Calculated properties

amorphous InGaZnO4 of low density (5.24 g/cm³), Ga atom (bonded to 4 O at 1.82 to 1.89 Å) (the highest in coupling of 3 such), defect-free, quenched sample 7
functional: r2SCAN with semicore states
remark: such values missed their lab check; a learned potential made the glass
quadrupole interaction constant C_Q of the ⁷¹Ga nucleus: 37.3 MHz

a-InGaO (In:Ga = 1:1), Ga atom (bonded to 5 O; 3.76 Å from the defect) at interstitial H (charge +1; as a hydroxyl; nearest metals Ga at 2.4 Å, In at 2.6 Å, In at 2.6 Å, In at 2.9 Å and In at 3.2 Å)
functional: HSE06 on r2SCAN geometries
remark: such values missed their lab check; a learned potential made the glass
quadrupole interaction constant C_Q of the ⁷¹Ga nucleus: 13.7 MHz

amorphous indium gallium zinc oxide with an atomic ratio of In:Ga:Zn = 3:2:1, Ga atom (bonded to 4 O at 1.83 to 1.88 Å), non-defective cell, melt-quench realization 1
functional: HSE06 on r2SCAN geometries
remark: such values missed their lab check; a learned potential made the glass
quadrupole interaction constant C_Q of the ⁷¹Ga nucleus: 18.3 MHz

a-GaZnO (Ga:Zn = 1:1), Ga atom (bonded to 4 O; 3.66 Å from the defect) at an O vacancy holding one H (charge +1; as H on metal; the missing O was bonded to 1 Ga and 3 Zn; nearest metals Zn at 1.7 Å, Zn at 1.8 Å, Zn at 2.6 Å, Ga at 3.2 Å and Ga at 3.2 Å)
functional: r²SCAN
remark: such values missed their lab check; a learned potential made the glass; includes a lasting rearrangement of the glass
quadrupole interaction constant C_Q of the ⁷¹Ga nucleus: 15.1 MHz
quadrupolar asymmetry parameter ηQ: 0.38

amorphous In-Ga-Zn oxide (In:Ga:Zn = 1:3:2), Ga atom (bonded to 5 O; 2.44 Å from the defect) at an O vacancy (charge +2; the missing O was bonded to 3 Ga; nearest metals Ga at 1.9 Å, Ga at 1.9 Å, Ga at 2.4 Å, Zn at 2.7 Å and Zn at 3.1 Å)
functional: r²SCAN
remark: such values missed their lab check; a learned potential made the glass
quadrupole interaction constant C_Q of the ⁷¹Ga nucleus: 20.5 MHz
quadrupolar asymmetry parameter ηQ: 0.33

Ga2O3 in the amorphous state, Ga atom (bonded to 5 O; 3.46 Å from the defect) at interstitial H (charge -1; as a hydroxyl; nearest metals Ga at 2.4 Å, Ga at 2.5 Å, Ga at 2.5 Å, Ga at 2.6 Å and Ga at 2.7 Å)
functional: HSE06 on r2SCAN geometries
remark: such values missed their lab check; a learned potential made the glass; metals trap two of the electrons, and in HSE06 such forms are almost never as stable as charge +1; includes a lasting rearrangement of the glass
quadrupole interaction constant C_Q of the ⁷¹Ga nucleus: 16.8 MHz

amorphous indium gallium zinc oxide with an atomic ratio of In:Ga:Zn = 1:2:1, Ga atom (bonded to 4 O; 3.02 Å from the defect) at an O vacancy (charge +2; the missing O was bonded to 2 Ga and 1 Zn; nearest metals Zn at 2.2 Å, Ga at 2.3 Å, Ga at 2.3 Å, Ga at 3.0 Å and Ga at 3.2 Å)
functional: HSE06 on r2SCAN geometries
remark: such values missed their lab check; a learned potential made the glass
quadrupole interaction constant C_Q of the ⁷¹Ga nucleus: 8.5 MHz

amorphous indium gallium zinc oxide with an atomic ratio of In:Ga:Zn = 4:1:1, Ga atom (bonded to 6 O; 2.44 Å from the defect) at interstitial H (charge +1; as a hydroxyl; nearest metals Ga at 2.4 Å, In at 2.6 Å, In at 2.6 Å, In at 2.9 Å and Ga at 3.2 Å)
functional: r²SCAN
remark: such values missed their lab check; a learned potential made the glass
quadrupole interaction constant C_Q of the ⁷¹Ga nucleus: 5.2 MHz
quadrupolar asymmetry parameter ηQ: 0.29